compound  symmetry  method  remark  computed bandgap [eV]
tetragonal ordered Hg0.8Cd0.2Se  I-4m2  HSE06  without spin-orbit coupling  0.12